Simulation summary

the reaction Al(C2H5)2I* → Al(C2H5)2* + I* on Al-terminated Al3Ti(110); r2SCAN+rVV10//rev-vdW-DF2 (remark: this method puts whole depositions too far uphill); reaction energy with each species adsorbed separately -0.16 eV
vacuum-separated ZrO$_2$ (101) slab containing 8 cation planes and constructed from the non-centrosymmetric orthorhombic structure (space group Pca2_1), polarization along c, 1 F⁻ adsorbed on the positive surface and 1 H⁺ on the negative surface per 37 Å² cell; r2SCAN+rVV10 (remark: not checked against measurements); surface stress f along the 5.06 Å cell axis (f > 0 for tension) 0.79 N/m; τ$_⊥$ (surface stress normal to the 5.06 Å cell edge, tension positive) 5.11 N/m; shear surface stress along the 5.06 Å cell edge (absolute value) 1.30 N/m
a-Al$_2$O$_3$ (7.2 OH/nm²), reaction MoCl5 → MoCl4* + Cl* at a full inhibitor layer of benzenethiol (bound by PhSH + OH* → C6H5S* + H2O; 2.7 per nm²), less one molecule per cell,, 1.11 nm² periodic slab model; r2SCAN+rVV10 (remark: one patch of a glass that a learned potential made; the slab has a lower form); Bader charge of the reacting Al atom at the transition state 2.59 e; Bader charge of the reacting O atom at the transition state -1.45 e; Bader charge of the reacting Mo atom at the transition state 1.92 e; Bader charge of the reacting Cl atom at the transition state -0.74 e
α-Ge, substitutional niobium (NbGe); DD-RSH-CAM (remark: an unsure finite-size correction; a charge may not be stable; unreliable, as a larger cell changes the relaxation energy greatly; this method missed its lab check on levels); average phonon energy for hole capture in charge state -1 20 meV
amorphous InGaZnO4 of low density (5.24 g/cm³), Zn atom (bonded to 4 O; 2.47 Å from the defect) at interstitial H (charge +1; as a hydroxyl; nearest metals Ga at 2.3 Å, Zn at 2.5 Å, In at 2.6 Å, Ga at 2.8 Å and Zn at 3.4 Å); HSE06 on r2SCAN geometries (remark: such values missed their lab check; a learned potential made the glass; includes a lasting rearrangement of the glass); ⁶⁷Zn C_Q -14.1 MHz
P42/nmc tetragonal HfO$_2$ containing 3.12% indium and 3.12% niobium on the metal sites, unstressed, disorder represented by a single Hf$_{30}$InNbO$_{64}$ quasirandom cell; r2SCAN+rVV10 (remark: not checked against measurements); VRH bulk modulus 157 GPa; isotropic aggregate shear modulus, (G$_V$ + G$_R$)/2 44 GPa
diamond cubic Si, boron-tellurium pair (BSi–TeSi), charge 0, Cs but nearly C3v symmetry, local vibrational mode: the 2nd highest of 2; r2SCAN (remark: a nearby empty level may soften the modes too much); isotopic shift Δν in the harmonic approximation (¹⁰B relative to ¹¹B at the B atom of the defect) 24.7 1/cm; change in harmonic wavenumber when one silicon-28 atom 2.08 Å from the defect's boron is replaced by silicon-30 -2.6 1/cm
gas-phase reaction NiCp2 + HF → NiCpF + CpH; ωB97M(2)//PBE0-D3(BJ) (remark: not checked against measurements); ΔrH(298 K) 93.1 kJ mol⁻¹
random bcc Mo0.5Ta0.5 alloy; r2SCAN; lattice parameter a 3.220 Å; mean d(Mo-Mo) 2.763 Å; mean nearest-neighbour Mo-Ta distance 2.783 Å; mean d(Ta-Ta) 2.828 Å
gaseous AsH2(OiPr), name: isopropoxyarsine; binary-encounter-Bethe (BEB) theory on Hartree-Fock orbitals with an ωB97M-V threshold (remark: not checked against measurements); electron-impact ionisation rate coefficient for Maxwellian electrons at kT = 2 eV 2.6e-16 m³/s; electron-impact ionisation rate coefficient for Maxwellian electrons at kT = 3 eV 2.3e-15 m³/s; electron-impact ionisation rate coefficient for Maxwellian electrons at kT = 5 eV 1.6e-14 m³/s; electron-impact ionisation rate coefficient for Maxwellian electrons at kT = 10 eV 8.9e-14 m³/s
methylated amorphous SiO2 (a model of SiOCH), with 2.8 Si-CH3 and 1.4 OH per nm², reaction RuCpEt(CO)2 → Ru(C5H5)Et(CO)* + CO (RuCpEt(CO)2 = dicarbonyl(cyclopentadienyl)(ethyl)ruthenium) at a full inhibitor layer of bis(dimethylamino)dimethylsilane (bound by SiMe2(NMe2)2 + H* → SiC4H12N* + C2H7N; 0.7 per nm²), 1.45 nm² cell; HSE06-D3(BJ)//r2SCAN+rVV10 (remark: not checked against measurements; from a constrained structure, not a true saddle; one patch of a glass that a learned potential made; the slab may have a lower form); saddle-point energy relative to the isolated reactants 2.25 eV; activation barrier from the adsorbed state 2.98 eV; TS energy on the inhibited surface relative to that on the uninhibited surface, each at its best site 0.85 eV
SiO$_2$ on (001)-oriented Si$_{0.75}$Ge$_{0.25}$ strained to match the silicon lattice, O atom (bonded to 2 Si at 1.61 to 1.67 Å with an angle of 130°; 3.5 Å from the defect's centre; 1.3 Å into the amorphous SiO2 from the interface) at an O vacancy with added F (charge 0; spin moment 1 μB; 3.8 Å into the amorphous SiO2 from the interface) in a stack; HSE06 ΔSCF (remark: atoms' shifts narrowly missed their lab check; one small model of the interface; the alloy is an ordered stand-in; the mean of any spin-split line); O 1s chemical shift relative to the same atom in the absence of the defect -0.25 eV
clean Ru(0001), (2,4-dimethylpentadienyl)(ethylcyclopentadienyl)ruthenium adsorbed on a full inhibitor layer of pyridine (bound by pyridine → pyridine*; 2.5 per nm²), 1.57 nm² periodic slab model; r2SCAN+rVV10 (remark: not checked against measurements); molecular adsorption energy, E(surface + molecule) − E(surface) − E(molecule) -0.88 eV
amorphous TiO2, reaction Ti-O + NH3 → Ti-NH2 + H-O of one molecule with one Ti-O bond, at one 2.02 Å bond picked as typical, with the attacked Ti bonded to 6 O, and the leaving O to 3 Ti at angles of 109° and 129° to the bond, in the product; r2SCAN+rVV10 (remark: a learned potential made the glass; other bonds change too; the attacked bond doesn't fully break); d(Ti–O) between the attacked and leaving atoms 2.47 Å; distance between the attacked Ti and the N of the molecule 2.08 Å; r(N_mol···H_transferred) 3.17 Å; leaving O–transferred H separation 0.98 Å
the (211) twin boundary in rutile SnO2; r2SCAN (remark: not checked against measurements); E$_{GB}$ 0.961 J/m2; excess volume per unit area -0.02 Å
beta-Si3N4 (space group P63/m), As on Si's site, in its lowest form at each charge; HSE06 (remark: not checked against measurements); change in defect formation energy at -1.5% volumetric strain under hydrostatic deformation, charge state -3, Fermi level at the VBM 210 meV; change in defect formation energy at +1.5% volumetric strain under hydrostatic deformation, charge state -3, Fermi level at the VBM -232 meV; formation energy at -2% (001) biaxial strain relative to the unstrained crystal, charge state -3, Fermi level at the valence band maximum 385 meV; formation energy at +2% (001) biaxial strain relative to the unstrained crystal, charge state -3, Fermi level at the valence band maximum -543 meV; formation enthalpy change of the defect in charge state -3 with uniaxial loading along [100] to -1% strain, preferred orientation, Fermi energy at the valence-band edge 10 meV; formation enthalpy change of the defect in charge state -3 with uniaxial loading along [100] to +1% strain, preferred orientation, Fermi energy at the valence-band edge -138 meV